Task: estimate the r2SCAN+rVV10 result for the reaction O-GaEt2* + H2O2 → O-GaEt(OEt)* + H2O (oxidant's insertion; following O-H* + GaEt3 → O-GaEt2* + C2H6; the grafted Ga is bonded to one O and one OH of the surface) on α-cristobalite SiO2(101) with 4.9 single silanols per nm² (1.63 nm² cell) (remark: not checked against measurements; a higher saddle may lie on the way; the saddle covers only a later part of the step; the saddle covers only part of the step).
Answer: reverse barrier (from the adsorbed products) 0.11 eV